{"formula": "O-covered Ir(111) (0.25 ML, fcc sites, 2×2)", "case": "surface Ir atom (bonded to 9 Ir, and to C of the adsorbate; 1.1 Å below the adsorbate-free surface's top heavy atom) beside reacted ZnEt2 (split into C2H5Zn (on Ir) and C2H5 (on Ir)), adsorbed at an areal density of 0.98/nm²", "xc": "r2SCAN+rVV10", "remark": "other products may be lower", "shortest bond length Ir-Ir [Å]": 2.71, "longest bond length Ir-Ir [Å]": 2.80, "bond length Ir-C (to the adsorbate) [Å]": 2.13}